Task: estimate the PBEsol (partly with r²SCAN force constants) + T-matrix and Boltzmann transport result for P on N's site in beta-Si3N4 (P63/m) (6h N site, neutral, P relaxed off the site, 1e20 defects/cm³, 300 K, relaxation-time approximation) (remark: the same calculation in r2SCAN missed its lab check; may not be converged in the phonon mesh; this method makes the pure crystal's conductivity far too high).
Answer: frequency at which the cumulative κ_L reaches 50% of its total 3.3 THz and phonon MFP Λ at κ_cum/κ_L = 50% 280 nm